With r2SCAN+rVV10, we obtain for RbMgInCl6 (rubidium magnesium indium chloride) [P312] a formation energy per atom of -1.93 eV/atom.
With r2SCAN, we obtain for Mn2Fe3Zn [P4/mmm] an absolute value of eQV_zz/h at the zinc nucleus of 9.30 MHz and a highest ν_NQR(Zn) of 2.79 MHz.
With r2SCAN shifted to the HSE06 gap, we obtain for Sr3W5N12 [Ia-3d] an α_dir(589 nm) of 17 per μm and a theoretical maximum power conversion efficiency of a 0.5 μm thick solar cell from direct absorption of 22.2 %.
With r2SCAN, we obtain for CrPd3Au2 [Cmmm] a Cr 3d PDOS at EF (states/eV/Cr atom) of 1.55, a Pd 4d PDOS at EF (states/eV/Pd atom) of 0.72 and an Au 5d PDOS at EF (states/eV/Au atom) of 0.17.
With r2SCAN, we obtain for intermetallic Ir5Zn [P4/mmm] a ratio of absorption cross-section to particle volume for a small sphere suspended in water at wavelengths of 400 to 700 nm of 9.0 μm²/μm³ and a ratio of absorption cross-section to particle volume for a small sphere suspended in water at wavelengths of 700 to 1350 nm of 2.4 μm²/μm³.
With HSE06, we obtain for WHBr6 [P-1] a largest magnitude of the magnetisation integrated over one W-centred atomic sphere of 0.63 μ_B.
With r2SCAN+U, we obtain for ThV2O6 [C2/m] a Curie temperature (Tc) of 38 K, a mean-field estimate of the ordering temperature of 78 K, a paramagnetic Curie temperature θp of 78 K, a magnon band width of 76 meV, a spin-wave stiffness coefficient of 45 meV Å² and an exchange stiffness of 0.33 pJ/m.
With HSE06, we obtain for HgTcO4F [C2/m] a computed energy band gap of 3.74 eV.